interstitial C at the Σ7 (321)[-111] symmetric tilt grain boundary in bcc W, one C atom per 0.38 nm² of boundary, pulled along its normal at 0 K with the lateral lattice held, 60-site bicrystal 5.5 Å across at its narrowest with boundaries 13 Å apart, strain counted from the clean bicrystal's length by r²SCAN => distance between the C-W neighbours that the load stretches most (at the highest stress) 3.50 Å, radius of the largest void, to the nearest nucleus (at the highest stress) 2.4 Å, largest lateral slip between neighbouring atoms (at the highest stress) 0.5 Å